Computed values

At the rSCAN level, CuPt [P4/mmm] (remark: doubtful: it includes the strain energy of another functional's geometry) shows an alloy formation energy referenced to the Fm-3m phases of platinum and copper of -154.3 meV per atom.